First-principles data

## m-ZrO2, Cl atom occupying an O lattice site adjacent to a Nb atom occupying a Zr lattice site (ClO–NbZr), charge 0, spin 1, on the O site with 3 Zr at a mean 2.09 Å, about C1 symmetry, nucleus: Nb with 6 O at 2.11 to 2.24 Å and 1 Cl at 2.36 Å, part of the defect and with the most spin
HSE06 results
remark: transition-metal guests' couplings missed their lab check; the orbital term is left out, and may be large
anisotropic hyperfine constant b of ⁹³Nb (A∥ = a + 2b): 25.1 MHz